[DFT (PBE)] Pb2SnTiO6 (space group No. 160), +2% biaxial strain in the (0001) plane: strain normal to the (0001) plane = -1.151 %